Calculated properties

transition-state theory on rev-vdW-DF2//r2SCAN+rVV10 run on bare W(110), reaction [C3H5O]* + Hf(NMe2)4 → NMe2* + [C3H5O]Hf(NMe2)3 (Hf(NMe2)4 = tetrakis(dimethylamido)hafnium) at a full inhibitor layer of acetone (bound by acetone → C3H5O* + ½ H2; 4.7 per nm²), 1.48 nm² cell, gas at 10 Pa (remark: not checked against measurements; with estimated vibrations) finished: Arrhenius activation energy of the reaction from the adsorbed state at 250 °C = 1.86 eV, log k (base 10, k in s⁻¹) for the surface reaction from the adsorbed state at 250 °C = -9.4, log10 k_r (reverse reaction, k_r in s⁻¹) at 250 °C = -0.8, log10 of the reaction probability per surface collision at 250 °C = -23.2
transition-state theory on rev-vdW-DF2//r2SCAN+rVV10 run on a-HfO2 (6.7 OH/nm²), reaction O-H* + GaMe3 → O-GaMe2* + CH4 (GaMe3 = trimethylgallium) at a full inhibitor layer of aniline (bound by aniline + OH* → C6H6N* + H2O; 4.2 per nm²), 1.19 nm² slab cell, gas phase at 10 Pa (remark: not checked against measurements; one patch of a glass that a learned potential made; with estimated vibrations) finished: Arrhenius activation energy of the reaction from the adsorbed state at 250 °C = 1.40 eV, log k (base 10, k in s⁻¹) for the surface reaction from the adsorbed state at 250 °C = -5.5, log10 k_r (reverse reaction, k_r in s⁻¹) at 250 °C = -8.9, −k_B d ln k_des/d(1/T) of the gaseous product at 250 °C = 0.01 eV, common logarithm of k_des in s⁻¹ for the volatile product at 250 °C = 12.5, log10 of the reaction probability per surface collision at 250 °C = -18.3
rev-vdW-DF2//r2SCAN+rVV10 run on clean TiN (100) facet, (ethylcyclopentadienyl)(pyrrolyl)ruthenium adsorbed on a full inhibitor layer of aniline (bound by aniline → C6H6N* + ½ H2; 4.5 per nm²), 1.78 nm² periodic slab model (remark: not checked against measurements; its electronic state is in doubt) finished: adsorption energy of the intact molecule, negative when bound = -0.53 eV
transition-state theory on optB88-vdW//r2SCAN+rVV10 run on α-cristobalite SiO2(101) with 4.9 Si-H per nm², reaction HfCp(NMe2)3 → Hf(C5H5)(NMe2)2* + NMe2* (opening one of the surface's Si-O bonds; HfCp(NMe2)3 = (cyclopentadienyl)tris(dimethylamido)hafnium), 1.63 nm² cell, gas at 10 Pa (remark: r2SCAN+rVV10 missed its lab check on sticking probabilities; a lower path may exist; with estimated vibrations) finished: log k (base 10, k in s⁻¹) for the surface reaction from the adsorbed state at 250 °C = -16.6
transition-state theory on optB88-vdW//r2SCAN+rVV10 run on bare Ru(10-10), MoCl5 adsorbed, 0.92 nm² cell (remark: not checked against measurements; its electronic state is in doubt; r2SCAN+rVV10's magnetism here may be an artefact) finished: Arrhenius activation energy of molecular desorption at 250 °C = 6.69 eV, log10 of the rate coefficient for molecular desorption in s⁻¹ at 150 °C = -60.6, log10 of the rate coefficient for molecular desorption in s⁻¹ at 250 °C = -45.3, log10 of the rate coefficient for molecular desorption in s⁻¹ at 350 °C = -35.0, log10 of the rate coefficient for molecular desorption in s⁻¹ at 450 °C = -27.6